1. the first intermediate in the aqueous cleavage of the Zr-O bond of ZrF3-OZr(OH)3 (a cluster model of ZrO2) by HF with H3O⁺, 3 further explicit waters, etchant at 1 mol/L, its parts already together, a path on which the metal first binds the new group; at this point: with the bond whole and a new group other than water on the metal: B3LYP-D4/C-PCM d(Zr–O) for the bond to the leaving group 2.187 Å
2. bare TiN(100), reaction SiMe3(OMe) → C4H11OSi* + H* (by C-H scission, with the H going to the surface's N; SiMe3(OMe) = methoxytrimethylsilane), 1.16 nm² cell, gas at 10 Pa: transition-state theory on optB88-vdW//r2SCAN+rVV10 (remark: r2SCAN+rVV10 missed its lab check on sticking probabilities; with estimated vibrations) log10 of the first-order rate constant for reaction of the adsorbed species, in s⁻¹, at 250 °C 3.4
3. fluorinated wurtzite ZnO(10-10), with 11.9 F per nm², reaction ZnI* + F* → Zn vacancy + ZnFI(g) at a top Zn atom (originally bonded to 4 F and 1 O), 1.34 nm² cell: rev-vdW-DF2//r2SCAN+rVV10 (remark: not checked against measurements; the surface is metastable, as it has a lower form) ΔE_des of the etch product 2.18 eV
4. otherwise clean Si(001)-(2×1) surface, reaction SnH2* → SnH* + H* (decomposition of an adsorbed fragment; the group's H moves to a surface Si atom that is bonded to its site) bridging neighbouring atoms of two dimers in one row (Si and Si), 2.36 nm² surface cell: r2SCAN+rVV10 zero-point energy correction to the activation energy -0.05 eV
5. alpha-quartz SiO2 (P3221), As on Si's site next to interstitial H, net spin 1 μB at charge +1 and 0 μB at charge 0, in a metastable form at charge 0: HISS (remark: one charge is never the lowest (negative U); such values missed their lab check) free-to-bound emission linewidth at 0 K (electron capture in charge state +1) 0.69 eV, luminescence band width at 0 K for capture of a hole by the defect with charge 0 0.59 eV
6. gaseous FeCl(CO)3⁺, quintet, cation of: tricarbonylchloroiron: r2SCAN-D4//ωB97X-D3(BJ) electronic energy of the triplet state with respect to the quintet state 0.09 eV
7. rutile TiO2 with 2 Al_Ti and 1 V_O per 8-f.u. cell, lowest arrangement found, (101) film strained 50% of the way to the lattice of SnO2, space group P1, the ideal rutile cell's axes, single domain at 0 K and fixed strain: PBEsol (remark: the same calculation in r2SCAN+rVV10 missed its lab check; the cell is polar, so this may be a frozen ferroelectric's response; undoped rutile TiO2 comes out much too soft) lowest principal static k-value 21.7, principal static dielectric constant ε2 (ε1 ≤ ε2 ≤ ε3) 35.0, maximum static dielectric eigenvalue ε_max 107
8. 4H-SiC(000-1) slab whose top-layer C atoms are each capped with a single H, etch step (*Si)3CH + H2O(g) → (*Si)3C(OH) + H2(g) (H2O replacing H), 0.98 nm² surface cell: rev-vdW-DF2//r2SCAN+rVV10 (remark: not checked against measurements; on the hexagonally stacked one of this polytype's two terraces) ΔE_ads prior to reaction (< 0 when bound) -0.14 eV, ΔE_rxn with reactants and products at infinite separation 1.28 eV, energy of the adsorbed products relative to the separated reactants 1.22 eV, E_des of the gaseous product 0.06 eV
9. β-Ga2O3 (C2/m), Hf on Ga's site, octahedral Ga site, charge +1, no free-carrier scattering, 1e20 defects/cm³, averaged over directions: HSE06 (partly with r2SCAN force constants) + T-matrix and Boltzmann transport (remark: the same calculation in r2SCAN missed its lab check on dopants that give free carriers; the defect's scattering is probably a little low) phononic thermal conductivity kph at 200 K 20.1 W/m·K, phononic thermal conductivity kph at 400 K 9.97 W/m·K, phononic thermal conductivity kph at 600 K 6.80 W/m·K
10. tetragonal (P42/nmc) Hf0.5Zr0.5O2 co-doped with 9.38 at.% Ga and 9.38 at.% V (cation basis), zero pressure, one Hf13Zr13Ga3V3O64 SQS: r2SCAN+rVV10 (remark: the tetragonal cell is distorted, and is tetragonal only on average) average effective coordination number of V 4.5, mean V bond length 1.796 Å, average effective coordination number of O 2.8, mean O bond length 2.045 Å
11. gas-phase reaction Sc(vinyl)3 → ScH(vinyl)2 + C2H2: PBE0-D3(BJ) (remark: not checked against measurements; the saddle lies below the separated products) ΔH^‡(298 K), single step 156.6 kJ mol⁻¹, entropy of activation at 298 K and 1 bar (one step) -5 J/(mol K)
12. gas-phase reaction e + SeHBr → SeBr + H⁺ + 2e: PBE0-D3(BJ)//ωB97X-D3(BJ) (remark: not checked against measurements) thermochemical onset at 0 K 16.52 eV
13. the reaction Pt(MeCp)(CH2)(CH3)2* → Pt(MeCp)(CH3)2* + CH2* on Si-terminated PtSi(011) (axes b < a < c): rev-vdW-DF2 (remark: this method missed its lab check; the barrier may be far too high, as the path may not begin at the reactant's lowest pose) activation barrier relative to the adsorbed reactant 1.31 eV
14. cubic boron monophosphide, substitutional molybdenum on the boron site, charge state +1, 2 unpaired electrons, free-carrier scattering neglected: r2SCAN + T-matrix and Boltzmann transport (remark: this method missed its lab check on dopants that give free carriers; leaves out scattering by the defect's spin or reorientation; rough, as it's largely extrapolated to long waves) phonon heat conductivity for 1 × 10²¹ defects per cubic centimeter at 300 K 37.1 W/m·K
15. gas-phase dissociative ionization e⁻ + MoCpCl(CO)2 → MoCp(CO)2⁺ + Cl + 2 e⁻: PBE0-D3(BJ)//ωB97X-D3(BJ) (remark: not checked against measurements; a ground state's spin is unsure) thermochemical onset at 0 K 10.82 eV
16. non-crystalline Ta2O5 with 4.7 surface OH groups per square nanometer, reaction C4H12NSi* + H2O → C4H13NOSi + H* at a full inhibitor layer of bis(dimethylamino)dimethylsilane (bound by SiMe2(NMe2)2 + H* → SiC4H12N* + C2H7N; 3.1 per nm²), 1.27 nm² surface unit cell, gas-phase pressure of 10 Pa: transition-state theory on ωB97M-V//r2SCAN+rVV10 (remark: r2SCAN+rVV10 missed its lab check on layers' densities and losses; a higher saddle may lie on the way; one patch of a glass that a learned potential made; the slab has a lower form; with estimated vibrations) log10 of the first-order rate constant for reaction of the adsorbed species, in s⁻¹, at 250 °C -5.1
17. H-containing amorphous SiBCN (8 at.% H, simulated as Si28B24N54C8H10), reaction Si-N + NH3 → Si-NH2 + H-N of one molecule with one Si-N bond, for a single 1.71 Å bond selected for its low transition-state energy, attacked Si coordinated by 2 N and 1 C, leaving N by 3 Si at 112° and 114° to that bond: r2SCAN+rVV10 (remark: the glass is a bond-switching model; this glass's gap and easiest reactions may be those of defects; the attacked bond doesn't fully break) ΔZPE‡ relative to the separated gas molecule and glass host 0.00 eV, reaction-energy zero-point correction ΔZPE (free gas and pristine glass as reference) 0.13 eV
18. reaction Mo(N(CH3)2)4* → Mo(N(CH3)2)3* + N(CH3)2* on Mo(110) precovered with 11.4 O per nm², surface cell area 1.75 nm²: harmonic transition-state theory on optB88-vdW//rev-vdW-DF2 (remark: the same calculation in rev-vdW-DF2 missed its lab check on clean surfaces' barriers; includes a transfer of charge that depends on the cell, and is probably overstated; an adsorbed state may be short-lived; it may split as it lands; the layer has a lower arrangement that the search missed; the saddle has no imaginary mode on a rigid slab; the layer rearranges into a higher form than its reference, and a lower one may exist; getting through the layer probably has a higher barrier; may be too fast, as any rise to the separated fragments isn't counted) 200 °C forward rate constant, log10(k/s⁻¹) 3.3, 300 °C forward rate constant, log10(k/s⁻¹) 4.0, 400 °C forward rate constant, log10(k/s⁻¹) 4.5
19. W single atom + V_S(top) + V_S(bottom), nearest pair, in free-standing 1T-TiS2 monolayer: r2SCAN+rVV10 (remark: this method missed its lab check; the empty opening is metastable; a lower state that displaces an atom of the sheet isn't counted) Eb at the lowest-energy site, relative to the free atom (positive = bound) 5.65 eV, relative energy of the deepest site (zero: W atom in its bulk) 2.71 eV, energy relative to an adatom on the pristine sheet at its deepest site -0.23 eV
20. S substituting for Si at the coincidence interface of tetragonal WSi2(110) with Si-terminated 3C-SiC(111), on the most strongly compressed Si site, 0.71 nm²/solute, 4:9 matched surface cells, rotated 0.2°, SiC strained by -1.7%/-2.5%: r2SCAN (remark: not checked against measurements; an idealized interface, with no sites tried inside the SiC) energy change on moving the solute from a substitutional site in bulk WSi2 to the segregation site -1.45 eV
21. 3C-SiC (F-43m) with B on 6.25% of the Si sites (3.0×10²¹ cm⁻³), periodic array of neutral dopants, at the undoped r2SCAN lattice, no spin-orbit coupling: r2SCAN (remark: the same calculation in HSE06 missed its lab check) plasma effective mass of holes (undoped host, rigid bands, same carrier density) 0.734 m₀, rigid-band unscreened plasma energy of the pristine host at equal hole density 2.38 eV
22. reaction CO* → C* + O* on Al/Ni-terminated NiAl(110) precovered with 4.3 CO per nm², surface cell area 0.94 nm²: harmonic transition-state theory on optB88-vdW//rev-vdW-DF2 (remark: the same calculation in rev-vdW-DF2 missed its lab check on clean surfaces' barriers) 200 °C forward rate constant, log10(k/s⁻¹) -5.1, 300 °C forward rate constant, log10(k/s⁻¹) -2.2, 400 °C forward rate constant, log10(k/s⁻¹) -0.1, log10(k_rev/s⁻¹) at 300 °C, per site at unit coverages -5.3, decadic logarithm of the reactive sticking coefficient at 300 °C in the absence of blocking by the layer -7.7
23. GeSi3 (P-4m2), nitrogen interstitial, ordered phase of the alloy: DD-RSH-CAM (remark: a lower state may be missing; a charge may not be stable; this method missed its lab check) donor level (+/0) above Ev 0.09 eV, donor level (+/0) below Ec 0.81 eV, acceptor level (0/-) above Ev 0.79 eV, acceptor level (0/-) below Ec 0.10 eV
24. Ru-doped Σ3 (112)[1-10] symmetric tilt grain boundary of fcc Cu, one solute per 0.63 nm² of boundary area: r2SCAN (remark: only its sign was checked against measurements) effect of solute on work of separation, per solute atom, Rice-Wang (positive = cohesion-enhancing, negative = embrittling), ground-state solute site on either fracture surface 0.11 eV, change in work of separation per unit area (solute at its most stable site on either fracture surface) 0.03 J/m^2